Calculated properties

| Compound | Space group | System | Method | Remark | Result |
|---|---|---|---|---|---|
| the gas-phase ion-pair formation e⁻ + H2NCH2CH2NH2 → CH2NH2⁺ + CH2NH2⁻ + e⁻ | - | parent molecule: ethylenediamine | CCSD(T)//ωB97X-D3(BJ) | not checked against measurements | thermochemical threshold at 0 K 9.95 eV |
| diamond cubic Si | Fd-3m | As on Si's site next to interstitial F, charge +1, spin 1/2, about Cs symmetry, nucleus: F with 2 Si at 1.73 to 1.84 Å, part of the defect, 1.84 Å from the atom with the most spin | DD-PBE0 on HSE06 geometries | this charge is never the stable one; probably depends on the cell's size; rough, as it's sensitive to the k-mesh | isotropic part of the fluorine-19 hyperfine coupling 204 MHz; ¹⁹F dipolar hyperfine coupling T (A∥ = A_iso + 2T) 6.33 MHz |